{"compound": "monoclinic (P21/c) Hf0.5Zr0.5O2 with Sn on 6.25% of the cation sites", "system": "clamped to the polar phase's (001) plane at 0% biaxial strain, in its own lowest orientation, one quasi-random Hf15Zr15Sn2O64 cell", "method": "DFT (r2SCAN)", "remark": "not checked against measurements", "energy relative to the polar orthorhombic Pca2_1 film [meV per formula unit]": -41.2}